[LAK] Cu₄Hf₃As₂ (P6̄2m): DOS near EF (about ±0.2 eV) = 0.324 states/eV per atom
[WC] PbGe (F4̄3m), +2.25% biaxial strain in the (110) plane, other dimensions held: DOS near EF (about ±0.2 eV) = 0.228 states/eV per atom, Fermi-surface average of vF = 7.797 10⁵ m/s
[r²SCAN] kappa-carbide AlFe₃C: DOS near EF (about ±0.2 eV) = 0.722 states/eV per atom, spin polarization P close to the Fermi level = 0.75 %, largest local magnetic moment (spin contribution) = 1.776 Bohr magnetons
[RPBE] TiTaSi₂ (R3̄m): DOS near EF (about ±0.2 eV) = 0.594 states/eV per atom, Fermi-surface average of vF = 4.110 10⁵ m/s
[GGA-PBEsol] CoPdOS (R3m), +1.2% uniaxial strain along [0001] (remark: doubtful): DOS near EF (about ±0.2 eV) = 0.443 states/eV per atom
[GGA-PBE] Pt₉Fe (P6̄m2): DOS near EF (about ±0.2 eV) = 1.505 states/eV per atom, spin polarization P close to the Fermi level = -0.99 %, largest local magnetic moment (spin contribution) = 2.978 Bohr magnetons
[RPBE] ordered Sn₀.₁₂₅Ge₀.₆₂₅Si₀.₂₅ (P3m1), -1.5% uniaxial strain along [0001]: DOS near EF (about ±0.2 eV) = 0.064 states/eV per atom
[r2SCAN+rVV10] SnTiS2Se2 (P2/m): DOS near EF (about ±0.2 eV) = 0.195 states/eV per atom
[GGA-PBE] Pd₅PtSi₃ (Amm2): DOS near EF (about ±0.2 eV) = 0.209 states/eV per atom
[rev-vdW-DF2] WSnS₄ (P2/m), at 2 GPa: DOS near EF (about ±0.2 eV) = 0.283 states/eV per atom
[GGA-PBEsol] CuIn (R-3m): DOS near EF (about ±0.2 eV) = 0.408 states/eV per atom, Fermi-surface average of vF = 10.93 10⁵ m/s, total energy with respect to the P4/mmm structure = 48.51 meV per atom
[RPBE] Ru₂Al₂WTi (Imm2): DOS near EF (about ±0.2 eV) = 1.218 states/eV per atom
[LDA] L10 NiFe (P4/mmm), -1% uniaxial strain along [110]: DOS near EF (about ±0.2 eV) = 0.792 states/eV per atom, Fermi-surface average of vF = 3.647 10⁵ m/s, spin polarization P close to the Fermi level = -4.49 %, largest local magnetic moment (spin contribution) = 2.294 Bohr magnetons, ΔE vs. the undeformed cell = 0.525 meV per atom, uniaxial tensile stress (negative in compression) = -1.556 GPa; vs experimental value: unstrained Fe0.5Ni0.5 (alloy, Fm-3m): ordered moment = 2.54 μB (single crystal, for Fe, 300 K, disordered, neutron scattering)
[PW91] In₂Sr (P6₃/mmc), +2% uniaxial strain along [1-100], other dimensions held: DOS near EF (about ±0.2 eV) = 0.184 states/eV per atom
[GGA-PBEsol] Sn₃Si₂C₃ (P3m1): DOS near EF (about ±0.2 eV) = 0.261 states/eV per atom
[GGA-PBEsol] Fe2SbTe (P-6m2), +1.6% uniaxial strain along [0001], other dimensions held: DOS near EF (about ±0.2 eV) = 0.855 states/eV per atom, Fermi-surface average of vF = 3.197 10⁵ m/s, spin polarization P close to the Fermi level = -23.70 %, largest local magnetic moment (spin contribution) = 1.263 Bohr magnetons, ΔE vs. the undeformed cell = 3.214 meV per atom, uniaxial tensile stress (negative in compression) = 3.724 GPa
[LAK] PbAg₂GeS₄ (C2/m): DOS near EF (about ±0.2 eV) = 0.279 states/eV per atom
[GGA-PBEsol] TiHfCN (R3m): DOS near EF (about ±0.2 eV) = 0.304 states/eV per atom, Fermi-surface average of vF = 6.516 10⁵ m/s
[GGA-PBE] HfGa (P-6m2): DOS near EF (about ±0.2 eV) = 1.081 states/eV per atom, Fermi-surface average of vF = 3.789 10⁵ m/s
[RPBE] TaGe (P63/mmc): DOS near EF (about ±0.2 eV) = 0.858 states/eV per atom, Fermi-surface average of vF = 3.840 10⁵ m/s
[LDA] Pb₂Pd (I4/mcm): DOS near EF (about ±0.2 eV) = 0.508 states/eV per atom
[LDA (VWN)] delta-niobium nitride: DOS near EF (about ±0.2 eV) = 0.481 states/eV per atom
[r²SCAN] Nb₄TiCN₄ (C2/m), +1% uniaxial strain along [100]: DOS near EF (about ±0.2 eV) = 0.395 states/eV per atom, ΔE vs. the undeformed cell = 1.071 meV per atom, uniaxial tensile stress (negative in compression) = 3.280 GPa
[r²SCAN] ε-Ti2N (P42/mnm), -1.6% biaxial strain in the (001) plane: DOS near EF (about ±0.2 eV) = 0.454 states/eV per atom, ΔE vs. the undeformed cell = 9.953 meV per atom, direction-averaged in-plane stress σip (positive for tension) = -8.024 GPa